{"compound": "tetragonal Au6LiAgZn4", "space_group": "I4/mmm, tetragonal", "method": "HISS", "remark": "doubtful: it includes the strain energy of another functional's geometry", "enthalpy of mixing ΔH_mix from the P4/mmm end members Au3AgZn2 and Au3LiZn2 [meV per atom]": -0.095}